Calculated properties

Compound, Symmetry, System, Theory, Remark, Result
Ta2N, P-3m1, "randomly placed F atoms on N sites, 12.1 per 100 lattice sites, or 36% of the N sites", PBEsol, "the lattice partly rebuilt itself on relaxing; a cell changed shape, which a film might not allow", density 15.1 g/cm³; volume change from the perfect crystal with as many sites (uncertain by 0.5 points or more) 4.8 %
polar Pca2₁ HfO2 with cation-site fractions of 3.12% Sc and 3.12% V, -, "zero stress, one Hf30ScVO64 special quasirandom structure (SQS)", r2SCAN+rVV10, -, density 10.161 g/cm³; effective polar phonon frequency 294 cm-1
Ir, Fm-3m, "Cl randomly substituted for Ir, N_defects/N_sites = 2.9/100", PBEsol, -, density 22.0 g/cm³; volume change from the perfect crystal with as many sites (uncertain by 0.5 points or more) 0.6 %
solid La(C5Me5)2(C5HMe4) (C5HMe4 has SMILES Cc1c(C)c(C)[cH-]c1C), -, "molecular crystal, space group P-1, 4 formula units per primitive cell, hypothetical packing copied from the Dy analogue", rev-vdW-DF2, -, density 1.404 g/cm³
Hf0.25Zr0.75O2 in the tetragonal P42/nmc phase with 3.12% silicon substitution on the cation sublattice, -, "zero stress, one Zr24Hf7SiO64 special quasirandom structure (SQS)", r2SCAN+rVV10, -, density 6.999 g/cm³; effective polar phonon frequency 210 cm-1
"HfO2 (monoclinic, P21/c) with an Se anion-site fraction of 3.12%", -, Hf32O62Se2 cell at its equilibrium lattice parameters, r2SCAN+rVV10, -, density 10.254 g/cm³; effective polar phonon frequency 326 cm-1
"tetragonal (P42/nmc) phase of Hf0.25Zr0.75O2 doped with Mg on 6.25% of cation sites, with 3.12% of the O sites vacant for charge compensation", -, "zero stress, one Zr23Hf7Mg2O62 special quasirandom structure (SQS)", r2SCAN+rVV10, -, density 6.857 g/cm³; effective polar phonon frequency 225 cm-1
solid Ti2(thd)2(OiPr)6, -, "molecular crystal in P-1, 1 formula unit in the primitive cell, hypothetical structure modelled on the Hf analogue, disorder replaced by one ordered configuration", rev-vdW-DF2, -, density 1.205 g/cm³; lowest optical phonon wavenumber at Γ 34 cm-1
solid Ga2(CH2SiMe3)4(dmae)2 (CH2SiMe3 has SMILES C[Si](C)(C)[CH2-]), -, "molecular crystal, space group C2/c, 2 formula units per primitive cell, hypothetical packing copied from the In analogue", rev-vdW-DF2, -, density 1.222 g/cm³; lattice constant along the unique axis 17.447 Å
"polar orthorhombic (Pca21) ZrO2 with Y on 3.12% of the cation sites, Gd on 3.12% of the cation sites and compensating vacancies on 1.56% of the O sites", -, "stress-free, one quasi-random Zr30YGdO63 cell", r2SCAN+rVV10, -, density 6.040 g/cm³; effective polar phonon frequency 298 cm-1
RuAl, Pm-3m, "F randomly substituted for Ru, 6.1 defects per 100 lattice sites, i.e. 12% of the Ru sublattice", PBEsol, many defects may have changed form on relaxing; not fully relaxed, density 7.34 g/cm³; volume change from the perfect crystal with as many sites (uncertain by 0.5 points or more) 1.2 %
IrAl, Pm-3m, "Ti randomly substituted for Al, 6.1 defects per 100 lattice sites, i.e. 12% of the Al sublattice", PBEsol, "a cell changed shape, which a film might not allow", density 13.5 g/cm³; volume change from the perfect crystal with as many sites (uncertain by 0.5 points or more) 1.6 %